DFT results

a-Ga-Zn-O (cation ratio Ga:Zn = 5:1), Ga atom (bonded to 5 O; to 6 O without the defect; 3.30 Å from the defect) at an O vacancy (charge 0; the missing O was bonded to 3 Ga; nearest metals Ga at 1.4 Å, Ga at 1.6 Å, Ga at 2.6 Å, Ga at 3.3 Å and Ga at 3.3 Å) / r2SCAN (remark: not checked against measurements; a learned potential made the glass; includes a lasting rearrangement of the glass; with the core hole its sign may differ) / initial-state Ga 1s binding-energy shift (relative to its element's mean in the defect-free film): -0.03 eV / initial-state Ga 1s binding-energy shift (relative to the same atom without the defect): 0.20 eV
amorphous Ga-Zn oxide (Ga:Zn = 1:2), Ga atom (with a share of the trapped electrons; neighbours O at 1.86, 1.92 and 1.96 Å; nearest metal Ga at 2.48 Å; 1.73 Å from the defect) at an O vacancy (charge 0; the missing O was bonded to 3 Ga; nearest metals Ga at 1.4 Å, Ga at 1.7 Å, Ga at 2.4 Å, Zn at 3.4 Å and Zn at 3.7 Å) / r2SCAN (remark: not checked against measurements; a learned potential made the glass; includes a lasting rearrangement of the glass; with the core hole its sign may differ) / initial-state Ga 1s binding-energy shift (relative to its element's mean in the defect-free film): 0.29 eV / initial-state Ga 1s binding-energy shift (relative to the same atom without the defect): 0.06 eV
amorphous Ga2O3, Ga atom (bonded to 4 O; 3.45 Å from the defect) at an O vacancy holding one H (charge -1; as H on metal; the missing O was bonded to 3 Ga; nearest metals Ga at 1.7 Å, Ga at 1.7 Å, Ga at 2.0 Å, Ga at 3.3 Å and Ga at 3.3 Å) / r2SCAN (remark: not checked against measurements; a learned potential made the glass; metals trap two of the electrons; without the cell's charged background, about 0.2 eV higher per unit of positive charge; with the core hole its sign may differ) / initial-state Ga 1s binding-energy shift (relative to its element's mean in the defect-free film): -0.37 eV / initial-state Ga 1s binding-energy shift (relative to the same atom without the defect): -0.08 eV
amorphous Ga-Zn oxide (Ga:Zn = 2:1), Ga atom (bonded to 5 O; 2.27 Å from the defect) at interstitial H (charge +1; as a hydroxyl; nearest metals Ga at 2.3 Å, Zn at 2.6 Å, Zn at 2.6 Å, Ga at 3.0 Å and Zn at 3.3 Å) / r2SCAN (remark: not checked against measurements; a learned potential made the glass; without the cell's charged background, about 0.2 eV higher per unit of positive charge; with the core hole its sign may differ) / initial-state Ga 1s binding-energy shift (relative to its element's mean in the defect-free film): 0.11 eV / initial-state Ga 1s binding-energy shift (relative to the same atom without the defect): 0.18 eV
a-In-Ga-O (cation ratio In:Ga = 1:5), Ga atom (bonded to 4 O; 2.84 Å from the defect) at interstitial H (charge -1; as H on metal; nearest metals Ga at 1.5 Å, In at 2.5 Å, Ga at 2.8 Å, Ga at 2.9 Å and Ga at 3.2 Å) / r2SCAN (remark: not checked against measurements; a learned potential made the glass; usually not the lowest form at this charge; without the cell's charged background, about 0.2 eV higher per unit of positive charge; with the core hole its sign may differ) / initial-state Ga 1s binding-energy shift (relative to its element's mean in the defect-free film): 0.10 eV / initial-state Ga 1s binding-energy shift (relative to the same atom without the defect): 0.09 eV
a-In-Ga-O (cation ratio In:Ga = 1:2), Ga atom (bonded to 4 O; 3.30 Å from the defect) at interstitial H (charge -1; as H on metal; nearest metals Ga at 1.6 Å, In at 1.9 Å, Ga at 2.9 Å, Ga at 3.3 Å and In at 3.6 Å) / r2SCAN (remark: not checked against measurements; a learned potential made the glass; usually not the lowest form at this charge; without the cell's charged background, about 0.2 eV higher per unit of positive charge; with the core hole its sign may differ) / initial-state Ga 1s binding-energy shift (relative to its element's mean in the defect-free film): 0.00 eV / initial-state Ga 1s binding-energy shift (relative to the same atom without the defect): 0.06 eV
a-Ga-Zn-O (cation ratio Ga:Zn = 1:1), Ga atom (bonded to 4 O; 3.13 Å from the defect) at an O vacancy holding two H (charge 0; as two H on metals; the missing O was bonded to 2 Ga and 1 Zn; nearest metals Ga at 1.7 Å, Ga at 2.0 Å, Zn at 2.4 Å, Zn at 3.0 Å and Zn at 3.3 Å) / r2SCAN (remark: not checked against measurements; a learned potential made the glass; with the core hole its sign may differ) / initial-state Ga 1s binding-energy shift (relative to its element's mean in the defect-free film): 0.03 eV / initial-state Ga 1s binding-energy shift (relative to the same atom without the defect): 0.31 eV